First-principles data

## PtSe5SF2 (space group P1)
HSE03 results
calculated band gap: 1.53 eV

## C6H10Cl4N4Pt (space group P-1)
HSE06+D3(BJ) results
calculated band gap: 3.83 eV

## triclinic C26H26Br2N2S3 (space group P-1)
HISS+SOC results
calculated band gap: 1.70 eV

## MgAgGaSe3 (space group Cm)
PBEsol results
calculated band gap: 0.18 eV